Simulation summary

According to Boltzmann equation in r2SCAN, α-MoSi2 (space group No. 139) (temperature: 300) has an average phonon broadening relative to mode frequency at 300 K from the BTE with the r2SCAN functional of 0.20 % and a Wigner coherence term as a fraction of the total lattice thermal conductivity at 300 K (r2SCAN, Boltzmann transport) of 0.00 %.